DFT results

## gaseous Ta(NtBu)Cl3, name: (tert-butylimido)trichlorotantalum
ωB97M-V//ωB97X-D3(BJ) results
remark: not checked against measurements
vertical ionisation energy (VIE): 9.61 eV
adiabatic IE: 9.11 eV
vertical electron affinity: 0.84 eV
electron affinity (adiabatic): 1.26 eV
vertical detachment energy (VDE) of the anion: 1.85 eV

## initially clean Ge(100)-p(2×2) with buckled dimers after adsorption of 12.5 N atoms per nm², removal of one surface atom as Ge(g), 1.28 nm² surface cell
RPBE//r²SCAN+rVV10 results
remark: not checked against measurements; a rebuilt layer, which a real surface needn't reach; an upper bound
E_removal (easiest site found, any ligands from the surface): 3.56 eV

## trisilylamine adsorbed on fluorinated wurtzite ZnO(10-10), with 11.9 F per nm², coverage 0.75 per nm², intact
r²SCAN+rVV10 results
remark: not checked against measurements; the surface is metastable, as it has a lower form; a bond of the surface opens
E_ads (negative for stable adsorption): -0.97 eV

## the second transition state in the aqueous cleavage of the Si-O bond of Si(OSiH3)2(CH3)-OSiH3 (a cluster model of a low-k organosilicate) by HF with H3PO4, 3 further explicit waters, etchant at 1 mol/L, its parts already together, associative path; at this point: 2 H transfers
ωB97M-V/SMD//B3LYP-D4 results
Si-O Wiberg bond order (bond to the leaving group): 0.43
central Si atomic charge (IAO): 1.80 e
IAO atomic charge on the departing O atom: -0.93 e

## elemental silicon (Si), substitutional hafnium (Hf_{Si}), 1 x 10^20 uncharged defects per cm³, hafnium relaxed away from the ideal site
PBEsol (partly with r²SCAN force constants) + T-matrix and Boltzmann transport results
remark: the same calculation in r2SCAN missed its lab check; from a small supercell, whose images affect the defect strongly
average inverse relaxation time for phonon-defect scattering at 1 THz (force-constant change ΔK only): 0.38 ns⁻¹
average inverse relaxation time for phonon-defect scattering at 1.5 THz (force-constant change ΔK only): 2.2 ns⁻¹
average inverse relaxation time for phonon-defect scattering at 2 THz (force-constant change ΔK only): 9.3 ns⁻¹
average inverse relaxation time for phonon-defect scattering at 3 THz (force-constant change ΔK only): 220 ns⁻¹
average inverse relaxation time for phonon-defect scattering at 4 THz (force-constant change ΔK only): 150 ns⁻¹
average inverse relaxation time for phonon-defect scattering at 6 THz (force-constant change ΔK only): 110 ns⁻¹

## hydroxylated monoclinic ZrO2(-111) surface (4.5 bridging OH/nm²), surface Zr atom (bonded to 6 O, and to 2 O of the adsorbate; 1.1 Å below the adsorbate-free surface's top heavy atom) beside reacted acetylacetone (enol) (split into C5H7O2 (on Zr) and H (on O)), 0.75 nm⁻² coverage
HSE06 ΔSCF on r²SCAN+rVV10 geometries results
remark: its lab check passed, but had no case like this; other products may be lower; less sure for a transition metal in a compound
XPS chemical shift of Zr 3d5/2 from the substrate component: 0.50 eV

## aqueous-phase ligand substitution step [SiO2(OH)2]²⁻ + C2H4O3 ⇄ [SiO(C2H2O3)(OH)2]²⁻ + H2O, ligand, in any protonation state: glycolate
ωB97M-V/C-PCM//B3LYP-D4 with no outer waters results
remark: not checked against measurements, and ωB97M-V/SMD's mean absolute error on binding constants is 8.1 log units
base-10 logarithm of the equilibrium constant at 25 °C: 18.8

## rutile tin(IV) oxide (P4_2/mnm), tungsten replacing tin (W_{Sn}), defect charge +2, concentration 1e20 cm⁻³, carrier-phonon scattering not included
HSE06 (partly with r²SCAN force constants) + T-matrix and Boltzmann transport results
remark: the same calculation in r2SCAN missed its lab check on dopants that give free carriers; the defect's scattering is probably a little low; the change in the bonds probably reaches beyond the atoms calculated
mean phonon relaxation rate due to defect scattering at 1.5 THz: 2.0 ns⁻¹
mean phonon relaxation rate due to defect scattering at 2 THz: 50 ns⁻¹
mean phonon relaxation rate due to defect scattering at 3 THz: 88 ns⁻¹
mean phonon relaxation rate due to defect scattering at 4 THz: 75 ns⁻¹
mean phonon relaxation rate due to defect scattering at 6 THz: 67 ns⁻¹
mean phonon relaxation rate due to defect scattering at 8 THz: 110 ns⁻¹

## MgO (Fm-3m), Sc on Mg's site, in its lowest form at each charge
DD-r²SCAN results
remark: the supercell may bias an open shell's anisotropy; not checked against measurements
minimum principal component of the elastic dipole tensor for q = 0 (positive = expansive): 5.6 eV
median of the three elastic dipole tensor eigenvalues for the defect with charge 0 (positive when the crystal tends to expand): 8.4 eV
highest principal component of the elastic dipole tensor, P_max (charge state 0, positive for expansion of the host): 8.4 eV

## amorphous-phase InGaZnO4, O atom (bonded to 1 In, 1 Ga and 2 Zn; 2.82 Å from the defect) at an O vacancy holding one H (charge +1; as H on metal; the missing O was bonded to 2 In, 1 Ga and 1 Zn; nearest metals In at 2.0 Å, Zn at 2.1 Å, Ga at 2.2 Å, In at 2.8 Å and Zn at 3.2 Å)
DFT (r2SCAN) results
remark: not checked against measurements; a learned potential made the glass; without the cell's charged background, about 0.2 eV higher per unit of positive charge; with the core hole its sign may differ
initial-state contribution to the O 1s binding energy shift from the average over O atoms in the defect-free film: 0.15 eV
O 1s binding energy shift in the initial-state approximation, relative to the same atom without the defect: 0.14 eV

## beta-gallium sesquioxide, lead replacing gallium (Pb_{Ga}), charge-state-specific ground-state geometry
DD-r²SCAN results
remark: not checked against measurements
trace of the relaxation volume tensor for q = -1, E_F at the VBM: 19.4 Å^3
Ω_rel for q = -1 with E_F at the conduction-band minimum: 12.2 Å^3
gradient of formation energy against tensile biaxial strain, (001) plane, charge -1, p-type limit (E_F at VBM): -381 meV/%
slope of defect formation energy vs. tensile strain, uniaxial stress along [100], charge -1, Fermi level at the valence band edge: -74 meV/%

## the 180° domain wall on (010) in polar orthorhombic (Pca21) HfO2, with the tetragonal pattern kept and the polar layers in register
DFT (r2SCAN) results
remark: not checked against measurements
wall energy: 387 mJ/m²
areal energy barrier for the whole domain wall to move by one step, oxygen not leaving its cation tetrahedron: 85.9 mJ/m²
polarization jump across the domain wall, O kept within its cation tetrahedron: 104.2 μC/cm2